Calculated properties

| Crystal | Symmetry | Case | Method | Remark | Electron affinity (semilocal DFT) [eV] | Ionization potential (semilocal DFT) [eV] |
|---|---|---|---|---|---|---|
| Ag2GeTe2S | Cmc21 | (100) surface | r2SCAN+rVV10 | - | 4.51 | 4.90 |
| YScRh2Te2 | P-4m2 | (112) surface | r2SCAN+rVV10 | about 0.3 eV more on a face of like energy | 2.73 | 3.49 |